Simulation summary

formula  space group  case  functional  κL [W/(m·K)]  kL (no isotope scattering) [W/(m·K)]  lattice thermal conductivity at a grain size of 100 nm [W/(m·K)]  thermal diffusivity α (lattice only) [mm²/s]  volumetric heat capacity at constant volume [MJ/(m³ K)]  Cv-weighted anharmonic phonon linewidth as % of frequency
orthorhombic germanium monosulfide  Pnma  600 K  r2SCAN+rVV10  2.7  2.8  2.3  1.4  1.93  2.9